First-principles data

hydroxylated m-ZrO2(-111), bridging OH coverage 4.5 nm⁻², tricarbonyl(trimethylenemethane)ruthenium adsorbed, surface cell area 1.33 nm² by r²SCAN+rVV10 => change in the cell's dipole moment on adsorption (positive if its positive end points outward) 0.19 e Å, zero-point correction to the adsorption energy 0.02 eV, harmonic entropy of adsorption (250 °C, 1 bar) -181 J/(mol K)
HfZrO4 [Pc], Mn on Hf's site, net spin 2 μB at charge +1 and 3 μB at charge 0 by DD-r²SCAN (remark: the spin is unsure; may be a broken-symmetry spin state) => mass-weighted displacement ΔQ between the charge states (+1/0) 3.26 amu^½ Å, largest displacement of an atom between the charge states (+1/0) 0.18 Å
cubic rocksalt (B1) Al0.67Sc0.33N with 16.7% yttrium substitution on the cation sublattice, no applied stress, one SQS realization with cell contents Al24Sc16Y8N48 by HSE06 on r²SCAN+rVV10 geometries (remark: this method missed its lab check) => calculated band gap (counting any defect levels) 1.8 eV
Sc-substituted wurtzite GaN (8.33% cation-site substitution), (0001) film with εxx = εyy = -2% in the film plane, one Ga44Sc4N48 SQS supercell, all dipoles reversed together via the layered hexagonal structure by LDA => spontaneous polarization (half the charge switched along c) 141.7 μC/cm²
zinc-blende InP [F-43m], N on P's site, charge 0, atom: P with 4 In at 2.55 to 2.59 Å, 4.1 Å from the defect by PBEsol ΔSCF on r²SCAN geometries (remark: such values missed their lab check, which had only other elements; one k-point can split like atoms by about 0.3 eV) => core-level P 2p binding-energy shift (relative to the perfect crystal) -0.01 eV
reaction Ti(N(CH3)2)3Cp(g) + 2 Al(CH3)2Cl(g) + 15/2 H2(g) → TiAl(s) + Al(CH3)Cl2(g) + 3 HCN(g) + 11 CH4(g) by CCSD(T) with measured sublimation enthalpies and rev-vdW-DF2's formation energy of the solid => reaction enthalpy at 298 K -2.92 eV
Br⁻ formation from gaseous SeOBr2 by electron-induced ion-pair dissociation, leaving SeOBr⁺ by r²SCAN-D4//ωB97X-D3(BJ) (remark: not checked against measurements) => thermochemical threshold energy at 0 K 7.83 eV
V_OH defect (one H inside an O vacancy) in a-In-Ga-Zn-O with In:Ga:Zn = 1:3:2, avg. over sites by HISS (remark: a learned potential made the glass; not checked against measurements) => reaction energy per H of filling the vacancy from H2 gas (negative if favourable) (charge 0 when empty and +1 when filled, Fermi level at the conduction band minimum) 0.27 eV, reaction energy per H of filling the vacancy from H2 gas (negative if favourable) (charge +2 when empty and +1 when filled, Fermi level at the conduction band minimum) -1.24 eV
α-cristobalite SiO2(101) slab with single (Q3) silanols at a coverage of 4.9 nm⁻², surface O atom (bonded to Si, and to Ru of the adsorbate; accepting an H bond from O; 0.4 Å below the adsorbate-free surface's top heavy atom) beside the adsorbed product of the step O-H* + RuCpEt(CO)2 → O-Ru(C5H5)(CO)2* + C2H6, θ = 0.61 nm⁻² by HSE06 ΔSCF on r²SCAN+rVV10 geometries (remark: its lab check passed, but had no case like this; the product may have lower forms) => core-level O 1s binding energy (from the vacuum level of the adsorbate-free surface, calibrated to one measured line) 536.10 eV, core-level O 1s binding-energy shift (relative to the substrate's own line) -1.85 eV
amorphous oxide with a metal composition of In:Ga:Zn = 4:1:1, O atom (bonded to 3 In; 2.88 Å from the defect) at interstitial H (charge -1; as a hydroxyl; nearest metals Zn at 2.5 Å, In at 2.8 Å, In at 2.8 Å, Ga at 3.0 Å and Ga at 3.1 Å) by HSE06 on r²SCAN geometries (remark: such values missed their lab check; a learned potential made the glass; it may ionize in a larger cell; metals trap two of the electrons, and in HSE06 such forms are almost never as stable as charge +1) => quadrupole coupling C_Q of ¹⁷O 5.74 MHz
amorphous HfO2 on amorphous In2O3, added F atom (bonded to 1 Hf at 2.09 Å and 2 In at 2.29 to 2.31 Å; 0.3 Å into the amorphous In2O3 from the interface) at an O vacancy with added 2 F (charge 0; 0.8 Å into the amorphous In2O3 from the interface) in a stack by PBEsol ΔSCF on HSE06 geometries (remark: atoms' shifts narrowly missed their lab check; one small model of the interface) => core-level F 1s binding energy (from the valence band maximum of amorphous In2O3, calibrated to one measured line) 683.07 eV
diamond-cubic Ge, As_Ge defect by r²SCAN with HSE06 band edges + a hydrogenic model with r²SCAN's band mass (remark: an unsure finite-size correction; spin-orbit coupling matters here, and is left out; too shallow, from the light mass at Γ; not converged with the cell's size; this method missed its lab check) => transition level above valence band (+1/0) 0.76 eV, transition level below conduction band (+1/0) 0.00 eV; vs observed: Ge (Fd-3m): defect level below the conduction band 0.013 eV (for As, shallow donor), defect level below the conduction band 14.2 meV, or 0.0142 eV (for As, donor)
fluorinated monoclinic HfO2(001), with 7.6 bridging F per nm², Hf atom (bonded to 4 Cl, and to O and F of the surface) of intact adsorbed HfCl4, coverage 0.95 per nm² by PBEsol ΔSCF on r²SCAN+rVV10 geometries (remark: not checked against measurements; one of several forms of this termination; the surface is metastable, as it has a lower form; less sure for a transition metal in a compound) => core-level Hf 4f7/2 binding-energy shift (relative to Hf bonded to 4 Cl in gaseous HfCl4) -1.29 eV
SiH4 on Si-terminated tetragonal MoSi2(112) in the presence of preadsorbed fluorine (14.5 × 10¹⁴ atoms/cm²), supercell area of 1.24 nm² by optB88-vdW//rev-vdW-DF2 (remark: the same calculation in rev-vdW-DF2 missed its lab check on clean surfaces; the surface itself rearranges; the layer has a lower arrangement that the search missed; may include a further rebuilding of the surface) => adsorption energy (negative if bound) -0.40 eV, change in adsorption energy from the clean surface (positive if weaker) -0.12 eV
Cu2O(100) slab with 5.6 bridge-bonded OH per nm² (native Cu oxide model), reaction O-H* + hexyne → O-(hexyne·H)* (hexyne = 3-hexyne), surface cell area 1.43 nm² by rev-vdW-DF2//r²SCAN+rVV10 (remark: r2SCAN+rVV10 missed its lab check on barriers; a lower path may exist) => activation barrier (from the adsorbed state) 1.33 eV, transition-state energy (relative to the separated reactants) 0.69 eV
Sn [I4_1/amd, tetragonal], slip by 1/2[1-11] on the (110) plane by r2SCAN (remark: not checked against measurements) => unstable stacking fault energy (relaxed only along the normal) 537 mJ/m², fraction of the slip at the energy's maximum (relaxed only along the normal) 0.5, greatest restoring stress (relaxed only along the normal) 4.94 GPa
bare cubic TaN(100), distorted, reaction H2 → H* + H* (with one H going to the surface's N), 1.54 nm² cell by r²SCAN+rVV10 (remark: a structure isn't fully relaxed; the ideal slab's distortion is peculiar to this cell) => Bader charge of the reacting Ta atom at the transition state 1.78 e, Bader charge of the reacting N atom at the transition state -1.59 e
clean (110) facet of Mo, reaction [C4H9S]* + MoOF4 → F* + [C4H9S]MoOF3* at a full inhibitor layer of butanethiol (bound by BuSH → C4H9S* + ½ H2; 5.9 per nm²), 1.54 nm² periodic slab, gas held at 10 Pa by transition-state theory on r²SCAN+rVV10 (remark: not checked against measurements; from a constrained structure, not a true saddle; the adsorbed precursor is ionized, so this holds only at about one per cell; the top may be a constrained point on the way into the layer; with estimated vibrations) => log10 of the prefactor of the reaction from the adsorbed state in s⁻¹ (400 °C) 12.2, log10 of the rate constant of the reaction from the adsorbed state in s⁻¹ (400 °C) 4.0
AlN [P63mc], Fe on Al's site at the I1 stacking fault on (0001), charge 0 by r2SCAN (remark: not checked against measurements) => segregation energy (on the site nearest the fault plane, negative if bound) -0.043 eV, segregation energy (on the lowest site near the fault, negative if bound) -0.060 eV, change in the fault energy per 1% of sites (estimated for a dilute random solution) -1.3 mJ/m²
1L-MoS2 on polar 1L-Al2Se3 (α-In2Se3 type), 2×2 MoS2 on the tetrahedral side of a √3×√3 polar layer strained to match, 30° twist, P toward MoS2 by r²SCAN+rVV10 (remark: not checked against measurements) => conduction band edge of MoS2 relative to the vacuum below the polar layer -6.270 eV
clean (110) surface of RuAl, C atom (bonded to 3 H and N; one of 3 alike) of intact adsorbed NMe3, θ = 1.00 nm⁻² by PBEsol ΔSCF on r²SCAN+rVV10 geometries (remark: not checked against measurements) => core-level C 1s binding-energy shift (relative to C bonded to 3 H and N in gaseous NMe3, after adding the adsorbate-free surface's work function) -0.80 eV
bare Ru(0001), O atom (bonded to Ru) of intact adsorbed RuO4, coverage 0.99 per nm² by PBEsol ΔSCF on r²SCAN+rVV10 geometries (remark: not checked against measurements; partly dissociated, with a bond stretched by over 18%; at best metastable, as a reacted form is lower) => core-level O 1s binding-energy shift (relative to O bonded to Ru in gaseous RuO4, after adding the adsorbate-free surface's work function) -4.77 eV
antipolar Pbca-Hf0.5Zr0.5O2 with 12.5% of the host cations replaced by titanium, no applied stress, one SQS realization with cell contents Hf14Zr14Ti4O64 by r²SCAN+rVV10 (remark: not checked against measurements) => energy relative to the polar Pca21 phase -11.1 meV per formula unit
I-covered Pt(111) at a coverage of 7.5 I atoms/nm², starting from the clean surface, removal of one surface atom as PtI2(g), 0.80 nm² supercell by RPBE//r²SCAN+rVV10 (remark: not checked against measurements; a rebuilt layer, which a real surface needn't reach; an upper bound) => removal energy (at the easiest site found, with any ligands taken from the surface) 1.54 eV